Simulation summary

We ran PET-OMat-S (machine-learned potential) on the (11-20) facet of CaLaPd2As2 in P-3m1, #164 (thickness t = 8.6 Å) and found that its surface energy γ is 1.03 J/m2. We ran HSE06 on the (100) surface of Y2AuSi2 in P4/mbm (6.8 Å film) (remark: doubtful: it includes the strain energy of another functional's geometry) and found that its surface energy γ is 1.32 J/m2. When the (10-11) facet of Ti4C in R-3m, #166 (thickness t = 7.7 Å) is calculated with PBEsol, the surface energy γ is 2.31 J/m2. When the (110) facet of L21 ScPd2Ga (thickness t = 20.0 Å) is calculated with SevenNet-l3i5 (machine-learned potential), the surface energy γ is 0.93 J/m2.